The (010) facet of Cr2NiB2 (chromium nickel boride) (Immm, #71) (10.8 Å thick film) was studied in HISS, where its work function equals 5.25 eV.
Within HSE06 hybrid DFT, Ag substituting for Mg (14-fold site) in BaMg6Sn2 (P4/mmm) (1 in 24) is found to have a density of states within about 0.4 eV of the Fermi level of 0.283 states/eV per atom.
Within BEEF-vdW, the (100) surface of TaV2Co5 (I4/mmm) (5.4 Å film) (remark: doubtful: it includes the strain energy of another functional's geometry) is found to have a surface energy of 2.83 J/m2.
The (110) facet of MgYNiCu intermetallic (F-43m, #216) (11.4 Å thick film) was studied in WC, where its work function equals 3.27 eV.
Co substituting for Cu in CsCu4S3 (P4/mmm) (1 in 16) was studied in SOGGA, where its density of states within about 0.4 eV of the Fermi level equals 0.526 states/eV per atom, its spin polarisation near the Fermi level equals -6.32 %, its net spin moment of the cell equals 2.845 μB and its largest spin moment on one atom equals 1.918 μB.
Within SevenNet-l3i5 (machine-learned potential), the (100) facet of V2PtSi2 (vanadium platinum silicide) (P4/mbm, #127) (9.3 Å thick film) is found to have a surface energy of 1.31 J/m2.
Within DFT (PBEsol), the (101) facet of NbPt3Al2 intermetallic (P4/mmm, #123) (10.9 Å thick film) is found to have a surface energy of 2.10 J/m2.
Within WC, Cs6Pt3CP5 (P1, #1) (middle pair) (remark: doubtful: it includes the strain energy of another functional's geometry) is found to have an interaction energy of the pair (negative for attraction) of -0.503 eV.